Computed values

KH (No. 225)
functional: r2SCAN
largest ω_LO among the polar modes: 798 cm^-1

Ca₇CuPt₂O₁₂ (No. 5)
functional: r2SCAN and HSE06
largest ω_LO among the polar modes: 672 cm^-1